Calculated properties

- a-InGaZnO (In:Ga:Zn = 4:1:1), Ga atom (bonded to 4 O at 1.80 to 1.89 Å), defect-free, quenched sample 6: HSE06 on r2SCAN geometries (remark: such values missed their lab check; a learned potential made the glass) ⁷¹Ga NMR quadrupolar coupling parameter C_Q 22.7 MHz
- amorphous indium-gallium oxide (2:1 In:Ga), Ga atom (bonded to 4 O; 3.73 Å from the defect) at an O vacancy (charge 0; the missing O was bonded to 4 In; nearest metals In at 1.8 Å, In at 2.1 Å, In at 2.3 Å, In at 2.7 Å and Ga at 3.7 Å): DFT (r2SCAN) (remark: such values missed their lab check; a learned potential made the glass; the sign means little, as η is near 1) ⁷¹Ga NMR quadrupolar coupling parameter C_Q 9.8 MHz, electric field gradient asymmetry parameter 0.99